First-principles data

1. intermetallic Pu<sub>2</sub>Ir [P31m, no. 157], Cu substitutional on Ir (CuIr) (site 2 of 2), 1 in 9: DFT-r2SCAN (remark: doubtful: it includes the strain energy of another functional's geometry) substitutional energy 1.7 eV
2. MoIr3 [P63/mmc], Zn substituting for Ir, 1 in 18: DFT-r2SCAN substitutional energy 0.7 eV
3. Nb3Rh [Pm-3n], W substituting for Nb, 1 in 24: MACE-MPA-0 (machine-learned potential) substitutional energy 0.5 eV
4. uranium palladium sulfide (U<sub>2</sub>PdS<sub>4</sub>) [Fdd2, no. 43], Pt substitutional on Pd (PtPd), 1 in 4: SevenNet-l3i5 (machine-learned potential) substitutional energy 0.2 eV